Simulation summary

GGA-PBEsol gives the (100) facet of NiAu (space group P4/nmm, no. 129) (t_film = 11.3 Å) a net magnetization of 0.29 μ_B/atom. HSE06 predicts that neutral Vac(Bi) (site 1 of 2) in SrBi₂SnO₆ (space group R3, no. 146) (periodic cell with 30 atoms) (remark: doubtful) has a total magnetization of the cell of 1 Bohr magnetons. Experimentally, Ga (Cmce) has a work function of 4.12 eV (photoelectric). HSE12s gives the (101) facet of body-centered tetragonal Ga (t_film = 9.5 Å) (remark: doubtful) a vacuum work function of 3.97 eV. r²SCAN gives the (112̄0) facet of CsPbTlBr₆ (space group P312, no. 149) (t_film = 15.1 Å) an E_surf of 0.07 J/m^2. optB88-vdW gives Ga(Sb) (3-fold site) in Sb₂AsS₂ (space group C2/m, no. 12) (1 out of 12) (remark: doubtful: it includes the strain energy of another functional's geometry) a substitution energy E_sub of 0.07 eV. SevenNet-l3i5 (machine-learned potential) gives Mg3La4Co2 (space group P2/m) an atomic volume of 27.0 Å^3/atom. TM predicts that a neutral Mo vacancy in MoCr2 (space group Fd-3m) (24-atom cell, Mo-rich) has a defect formation enthalpy ΔHf of 3.94 eV. LDA gives neutral Nᵢ in La₈SiGe₅ (space group I4̄, no. 82) (periodic cell with 28 atoms) (remark: doubtful: the average over energy may be far from the value at the Fermi level itself, and can even change the other way) a DOS within ~0.4 eV of EF of 0.625 states/eV per atom. r²SCAN predicts that Cl(Te) in Ti₅Te₄ (space group I4/m, no. 87) (1 out of 12) has a substitution energy E_sub of 0.18 eV. GGA-PBEsol gives the (100) facet of ErPt (space group Pnma, no. 62) (t_film = 3.5 Å) a vacuum work function of 2.49 eV. HSE06 predicts that the (112̄0) facet of TaAlN₂ (space group P3m1, no. 156) (t_film = 7.8 Å) (remark: doubtful: it includes the strain energy of another functional's geometry) has an E_surf of 1.12 J/m^2. rSCAN gives CaMnIrO₄ (space group P2/m, no. 10) a net magnetization of 0.57 μ_B/atom.